According to PBEsol, Fe3Sn (Fm-3m) has a bulk modulus K of 172 GPa.

At the HSE06 level, the (101) surface of Ti3Ir2Pd (P4/mmm) (11.1 Å film) shows an electron work function of 4.07 eV.

According to HSE06, a (1 0 0) slab of SnSr₂Sb₂ (No. 127) (film 12.3 angstroms in thickness) (remark: doubtful) has a near-Fermi-level density of states (DOS, window half-width ≈ 0.2 eV) of 0.179 states/eV per atom.

At the r2SCAN+D3(BJ)-ATM+SOC level, a (1 0 0) slab of SrB₂C₂ (No. 127) (film 10.8 angstroms in thickness) shows an ionization potential (IP) of 4.14 eV.

According to r2SCAN, a (0 1 0) slab of TlAg₂AsS₄ (No. 23) (film 6.8 angstroms in thickness) has a γ_surf of 0.19 J/m^2.

At the PBEsol level, Ca2Cu3Zn (Fmmm) shows a near-Fermi-level density of states (DOS, window half-width ≈ 0.4 eV) of 0.462 states/eV per atom.

According to HSE12, ZrSnPt3Se10 (P3m1) has a near-Fermi-level density of states (DOS, window half-width ≈ 0.4 eV) of 0.063 states/eV per atom.

According to r2SCAN, NiTiGe (No. 62) has an enthalpy of formation of -0.71 eV atom⁻¹.

At the HSE06 level, InZnAsSe (No. 160) shows a cell length a of 4.204 angstrom, a cell parameter along the c axis of 20.43 angstrom, a ρ of 5.321 g/cm^3, an average distance from each atom to its closest neighbor of 2.511 angstrom and a shortest interatomic distance d_min of 2.449 angstrom.

At the PET-OMat-S (machine-learned potential) level, ZrBaP₂ (No. 12) shows a bulk modulus K of 72 GPa.

According to PET-OMAD-S (machine-learned potential), Pd7InGe2 (I4/mmm) has an enthalpy of formation of -0.52 eV atom⁻¹.

According to r2SCAN, ordered Mg₀.₂Cd₀.₈S₀.₆Te₀.₂Se₀.₂ (No. 6) has a theoretical energy gap of 0.85 eV.

At the PBEsol+DMFT level, Co₄ScY₃Mg₆ (No. 8) shows a long-time d-shell moment in the paramagnet (maximum over sites) of 0.282 μ_B, a maximum instantaneous local moment of a d shell of 1.439 μ_B and a quasiparticle mass enhancement of 1.336.

At the HSE06 level, an aluminum atom occupying a zinc lattice site (Al_Zn) in ZnLa₂N₂ (No. 139) (1 in every 5 substituted) shows a substitution energy E_sub of -0.96 eV.

According to PBEsol, NbCaO₃ (No. 166) has a near-Fermi-level density of states (DOS, window half-width ≈ 0.4 eV) of 0.234 states/eV per atom.

According to r2SCAN, neutral hydrogen at an interstitial site (Hᵢ) in Bi₂Ti₆N (No. 164) (supercell size: 27 atoms) has a greatest distance moved by any host atom of 0.030 angstrom.